{"compound": "α-aluminum oxide", "system": "-3.6% biaxial strain in (0001), no Poisson relaxation", "method": "HSE06@PBE", "calculated direct band gap [eV]": 8.683, "measured": "unstrained Al2O3 (α, R-3c): band gap 8.8 eV (direct)"}